DFT results

Compound & Space group & System & Theory & Remark & Result \\
\hline
Cd3Cu3S2Se4 & P-3m1 & - & GGA-PBEsol & doubtful & average DOS within approximately ±0.4 eV of the Fermi level 0.360 states/eV per atom \\
Ba2 Cd2 Sr1 & P$\bar{3}$m1 & on the lattice of Ba2SrIn2 & GGA-PBEsol & - & basal-plane ρ$_{e}$-ph at 300 K 110.2 uOhm cm; phonon-induced electrical resistivity in the c direction at 300 K 79.59 uOhm cm; electron-phonon coupling strength λ 0.688; electron MFP at 300 K 2.528 nm \\
As2 Ga1 Sb1 & R$\bar{3}$m & - & PET-MAD-S 1.6 (machine-learned potential) & - & lowest ω$_{opt}$(Γ) (< 0 if imaginary) -76.47 cm^-1 \\
Cu2 Ge2 Sc1 Y1 & P3m1 & - & BEEF-vdW & - & average DOS within approximately ±0.2 eV of the Fermi level 0.209 states/eV per atom \\
Br1 Cl4 I1 Tl2 Zr1 & Cm & +1.5% biaxial strain in the (001) plane & vdW-DF3-opt1 & - & total energy per atom referenced to zero strain 1.204 meV/atom; direction-averaged in-plane stress σ$_{ip}$ (positive for tension) 0.481 GPa \\
Cd4 S1 Se3 & Cm & - & r²SCAN & without LO-TO splitting & ω$_{max}$(Γ) 257 cm^-1 \\
O12 Pb3 Sn5 & P1 & - & MACE-MPA-0 (machine-learned potential) & - & bulk elastic modulus 65 GPa \\
Ag1 La1 Mg1 Na1 & F$\bar{4}$3m & on the lattice of CaMgLaAg & r²SCAN+rVV10 & - & calculated bandgap energy 0.0 eV \\
SrGeSSe & P4/mmm & - & r²SCAN & - & hole effective mass (harmonic mean over directions) 0.124 m₀ \\
As1 In3 N2 & P3m1 & - & GGA-PBEsol & - & crystal density 6.513 g cm⁻³; average nearest-neighbor distance 2.263 angstrom; length of lattice vector a 3.743 angstrom; lattice constant c 18.81 angstrom; In-site bond distance averaged over the first neighbor shell 2.281 angstrom \\
Ag1 Ba2 N1 Pt1 & P4/mmm & - & SOGGA & - & lowest ω$_{opt}$(Γ) (< 0 if imaginary) 28.62 cm^-1 \\
CsBrCl2 & R-3m & - & PBE0 & - & calculated minimum direct energy gap 4.823 eV \\
Al5 Hf1 & Cmmm & +1% uniaxial strain along [001] & r²SCAN & without LO-TO splitting & ω$_{max}$(Γ) 325 cm^-1 \\
cobalt monosilicide & Pnma & - & LDA & - & calculated bandgap energy 0.0 eV \\
Hg1 Se1 Sn1 Te1 & Cm & - & GGA-PBEsol & - & V/N 31 A^3/atom \\
La1 Nb1 O6 Pb1 Zn1 & R3 & - & LDA & doubtful: it includes the strain energy of another functional's geometry & E$_{form}$ -2.7 eV per atom \\
paramontroseite vanadium dioxide & - & -1.2% biaxial strain in the (010) plane & r²SCAN+rVV10 & - & average DOS within approximately ±0.4 eV of the Fermi level 0.398 states/eV per atom; degree of spin polarisation around E$_{F}$ 99.88 %; largest on-site spin moment 0.903 μ_B; total energy per atom referenced to zero strain 1.753 meV/atom; direction-averaged in-plane stress σ$_{ip}$ (positive for tension) -2.381 GPa \\
S2 Se1 Zr3 & R32 & - & PET-OMAD-S (machine-learned potential) & - & bulk elastic modulus 135 GPa \\
silver aluminium telluride & Pmn2$_{1}$ & - & PET-OMat-S (machine-learned potential) & - & lowest ω$_{opt}$(Γ) (< 0 if imaginary) 21.74 cm^-1 \\
MgCN2 & R-3m & +2.25% biaxial strain in the (0001) plane, other dimensions held & GLLB-SC & - & calculated minimum direct energy gap 7.115 eV \\
Na2WO4 & Fd-3m & - & SCAN & - & calculated minimum direct energy gap 5.602 eV \\
Mg2 Pt3 Sc1 & P4/mmm & - & LDA & doubtful: it includes the strain energy of another functional's geometry & E$_{form}$ -1.0 eV per atom \\
Hg1 P1 Sb1 & P3m1 & - & PET-OMAD-S (machine-learned potential) & - & c$_{44}$ 18.95 GPa; Poisson's ratio (Voigt–Reuss–Hill average) 0.351; longitudinal wave speed c$_{L}$ in a polycrystal 2.715 km s⁻¹; transverse elastic wave velocity in the polycrystal 1.302 km s⁻¹; Debye temperature (elastic) 152.9 K \\
ScKF4 & P4/mmm & - & GGA-PBEsol & doubtful & effective mass of electrons 3.31 m₀ \\